* trigonal Ag4CuPd7 in No. 164: DFT-r2SCAN mean ε2 over 800–2500 nm (interband only, no Drude term) 32
* monoclinic CoO5PuSr in No. 15: r²SCAN+U heat of formation -2.58 eV per atom
* cubic Pt (platinum) in No. 229: DFT-r2SCAN theoretical E_gap 0.00 eV; vs measured: Pt (phase not stated): band gap 0 eV (a metal, no gap)
* monoclinic N4Pu2UY in No. 10: DFT-r2SCAN magnetisation μ0M 1.00 T, spin polarisation at the Fermi level 39 %
* hexagonal Ga2LaNi3 in No. 191: DFT-r2SCAN volume-normalised absorption cross-section of a small spherical particle in water over 400–700 nm 19 μm²/μm³, volume-normalised absorption cross-section of a small spherical particle in water over 700–1350 nm 4.9 μm²/μm³
* hexagonal Cu6MnPd in No. 187: DFT-r2SCAN imaginary part of the interband dielectric function at 0.5 eV 91, imaginary part of the interband dielectric function at 0.75 eV 58, imaginary part of the interband dielectric function at 1 eV 28, imaginary part of the interband dielectric function at 1.25 eV 17, imaginary part of the interband dielectric function at 1.5 eV 16, imaginary part of the interband dielectric function at 2 eV 19
* hexagonal AlCaY in No. 194: DFT-r2SCAN average Ca Bader charge 1.20 e, average Y Bader charge 1.25 e, average Al Bader charge -2.45 e
* monoclinic CaMgSr3 in No. 12: DFT-r2SCAN G 6.6 GPa, elastic modulus (E) 17.3 GPa, Poisson's ratio (μ) 0.31, crystal density 2.36 g/cm³, B 14.8 GPa, universal anisotropy index (5G_V/GR + KV/KR − 6) 9.7